Calculated properties

BiIrSe [P213] | HSE06 | theoretical energy band gap 1.20 eV
MoSmO4Cl [C2/m] | HSE06 (remark: 4f levels left out) | theoretical energy band gap 3.91 eV
Ge8Si15CS48 [P1] | r2SCANh | theoretical energy band gap 2.68 eV
KCaBr3 (potassium calcium bromide) [Pnma] | G0W0 with spin-orbit coupling | theoretical energy band gap 7.39 eV